Compound & Symmetry & Method & Result \\
\hline
C$_{15}$H$_{10}$F$_{3}$NO$_{2}$ & #4 & r2SCAN+rVV10 & C–H nearest-neighbor distance 1.08 Å; C–O nearest-neighbor distance 1.23 Å; C–F nearest-neighbor distance 1.35 Å; shortest C–C bond length 1.38 Å; O–N nearest-neighbor distance 1.38 Å; C–N nearest-neighbor distance 1.39 Å \\
Cs$_{3}$La$_{3}$HfS$_{8}$ & #166 & r2SCAN+rVV10 & Hf–S nearest-neighbor distance 2.60 Å; La–S nearest-neighbor distance 2.86 Å; Cs–S nearest-neighbor distance 3.48 Å \\
DyRu2Zn20 & Fd-3m, No. 227 & DFT-r2SCAN & Ru–Zn nearest-neighbor distance 2.49 Å; shortest Zn–Zn bond length 2.61 Å; Dy–Zn nearest-neighbor distance 3.04 Å \\
Rb$_{4}$RhSCl$_{12}$ & #123 & r2SCAN+rVV10 & Rh–Cl nearest-neighbor distance 2.32 Å; S–Cl nearest-neighbor distance 2.32 Å; Rb–Cl nearest-neighbor distance 3.43 Å \\
NdCo9Si2 & I41/amd & DFT-r2SCAN & shortest Co–Co bond length 2.35 Å; Co–Si nearest-neighbor distance 2.36 Å; Nd–Co nearest-neighbor distance 3.06 Å \\
LiTcF$_{6}$ & #225 & DFT-r2SCAN & Tc–F nearest-neighbor distance 1.87 Å; Li–F nearest-neighbor distance 2.00 Å \\
Ba$_{6}$RhS & #148 & DFT-r2SCAN & Ba–Rh nearest-neighbor distance 3.10 Å; Ba–S nearest-neighbor distance 3.21 Å \\
ZrIrPdGa & #119 & DFT-r2SCAN & Ir–Ga nearest-neighbor distance 2.79 Å; Zr–Ir nearest-neighbor distance 2.79 Å; Zr–Pd nearest-neighbor distance 2.79 Å \\
Ni$_{2}$CoSe$_{2}$ & #72 & DFT-r2SCAN & Co–Se nearest-neighbor distance 2.30 Å; Ni–Se nearest-neighbor distance 2.30 Å \\
BaAg$_{2}$Zn & #160 & DFT-r2SCAN & Ag–Zn nearest-neighbor distance 2.71 Å; shortest Ag–Ag bond length 2.78 Å; Ba–Ag nearest-neighbor distance 3.30 Å \\
La5Cu2Ag & I4/mcm & DFT-r2SCAN & shortest Cu–Cu bond length 2.54 Å; La–Cu nearest-neighbor distance 3.02 Å; La–Ag nearest-neighbor distance 3.29 Å \\
RaCm$_{2}$Si$_{2}$S$_{8}$ & #9 & r2SCAN+rVV10 & Si–S nearest-neighbor distance 2.10 Å; closest curium–sulfur separation 2.75 Å; Ra–S nearest-neighbor distance 3.11 Å \\